Computed values

Formula	Space group	System	Theory	Remark	Result
cubic TiS2	Fd-3m	+2.25% shear strain between [110] and [001]	GGA-PBEsol	-	mean distance to the closest neighbouring atom 2.403 angstrom; minimum first-shell coordination distance d_min of Ti 2.399 angstrom; longest Ti–neighbour distance in the first coordination sphere 2.412 angstrom
Hf₄Sr₃BaO₁₂	P4/mmm, No. 123	on the lattice of BaSr3Ti4O12	r²SCAN	-	mean distance to the closest neighbouring atom 2.121 angstrom; average Hf-site bond length (6 nearest neighbors) 1.965 angstrom
NiCu2	I4/mmm	on the lattice of PdCu2	r²SCAN	-	mean distance to the closest neighbouring atom 2.528 angstrom; average Ni-site bond length (14 nearest neighbors) 2.705 angstrom
HgRb₂O₂	I4/mmm, No. 139	-3% biaxial strain in the (110) plane, other dimensions held	GGA-PBEsol	-	mean distance to the closest neighbouring atom 2.237 angstrom; minimum first-shell coordination distance d_min of Rb 2.644 angstrom; longest Rb–neighbour distance in the first coordination sphere 2.929 angstrom
ZnCu₂Sc	Fm3̄m, No. 225	on the lattice of ScAu2Zn	r²SCAN	-	mean distance to the closest neighbouring atom 2.826 angstrom; average Cu-site bond length (8 nearest neighbors) 2.826 angstrom
La2Ge2Se	R-3m	+0.75% shear strain between [0001] and [11-20]	r²SCAN	-	mean distance to the closest neighbouring atom 2.891 angstrom; minimum first-shell coordination distance d_min of La 3.136 angstrom; longest La–neighbour distance in the first coordination sphere 3.359 angstrom
Lu₄CS₃	I4/mmm, No. 139	on the lattice of Sc4CS3	r²SCAN	-	mean distance to the closest neighbouring atom 2.463 angstrom; mean radius of the first coordination shell around the lutetium site 2.519 angstrom
Ti₃MgN	Pm3̄m, No. 221	on the lattice of MgZr3N	r²SCAN	-	mean distance to the closest neighbouring atom 2.447 angstrom; average Ti-site bond length (2 nearest neighbors) 2.259 angstrom
VSiC₂	R3m, No. 160	on the lattice of MoSiC2	r²SCAN	-	mean distance to the closest neighbouring atom 1.926 angstrom; average V-site bond length (4 nearest neighbors) 2.004 angstrom
TiBaF₆	Cmme, No. 67	on the lattice of BaZrF6	HSE06	-	mean distance to the closest neighbouring atom 2.057 angstrom; average Ti-site bond length (8 nearest neighbors) 2.055 angstrom
VZr₂C	P6̄m2, No. 187	on the lattice of Zr2TiC	r²SCAN	-	mean distance to the closest neighbouring atom 2.416 angstrom; average V-site bond length (3 nearest neighbors) 2.087 angstrom
B4N2PAs	P3m1	+2.25% shear strain between [11-20] and [0001]	r²SCAN	-	mean distance to the closest neighbouring atom 1.706 angstrom; minimum first-shell coordination distance d_min of As 1.910 angstrom; longest As–neighbour distance in the first coordination sphere 2.062 angstrom
Li₂Ca	Fd3̄m, No. 227	on the lattice of CaAl2	r²SCAN	-	mean distance to the closest neighbouring atom 2.983 angstrom; average Li-site bond length (6 nearest neighbors) 2.821 angstrom
Sn₂ZnZr	P4/mmm, No. 123	on the lattice of ZrZnAl2	r²SCAN	-	mean distance to the closest neighbouring atom 2.863 angstrom; average Sn-site bond length (12 nearest neighbors) 2.870 angstrom
SnNiCdSe₄	I4̄, No. 82	on the lattice of CdZnSnSe4	r²SCAN	-	mean distance to the closest neighbouring atom 2.453 angstrom; average Ni-site bond length (4 nearest neighbors) 2.384 angstrom
Sc₂CaSe₄	I422, No. 97	on the lattice of CaAl2Se4	r²SCAN	-	mean distance to the closest neighbouring atom 2.624 angstrom; average Sc-site bond length (4 nearest neighbors) 2.534 angstrom
GaTlF₄	P4/mmm, No. 123	on the lattice of CsGaF4	HSE06	doubtful: two programs disagree under PBEsol	mean distance to the closest neighbouring atom 2.093 angstrom
Cr2Ir	Cmcm	+3.38% shear strain between [100] and [010]	r²SCAN	-	mean distance to the closest neighbouring atom 2.526 angstrom; minimum first-shell coordination distance d_min of Cr 2.479 angstrom; longest Cr–neighbour distance in the first coordination sphere 2.805 angstrom
Mg2Sn3	R-3m	on the lattice of Mg2In3	GGA-PBEsol	-	mean distance to the closest neighbouring atom 3.049 angstrom; average Sn-site bond length (12 nearest neighbors) 3.233 angstrom
HfBa₂Se₄	I4/mmm, No. 139	+1.5% biaxial strain in the (001) plane, other dimensions held	HSE06	-	mean distance to the closest neighbouring atom 2.805 angstrom; minimum first-shell coordination distance d_min of Se 2.622 angstrom; longest Se–neighbour distance in the first coordination sphere 2.675 angstrom
NiSi₂	I4/mcm, No. 140	on the lattice of NiAl2	r²SCAN	-	mean distance to the closest neighbouring atom 2.476 angstrom; average Si-site bond length (15 nearest neighbors) 2.853 angstrom
WO3	Pbcm	-	r²SCAN	doubtful: two programs disagree under PBEsol	mean distance to the closest neighbouring atom 1.796 angstrom
Sn₃PtBa	I4mm, No. 107	on the lattice of BaPtGe3	r²SCAN	-	mean distance to the closest neighbouring atom 2.673 angstrom; mean radius of the first coordination shell around the tin site 2.692 angstrom
AgCu₂Y₃	P4/mmm, No. 123	on the lattice of Y3Au2Ag	r²SCAN	-	mean distance to the closest neighbouring atom 3.093 angstrom; average Cu-site bond length (8 nearest neighbors) 3.081 angstrom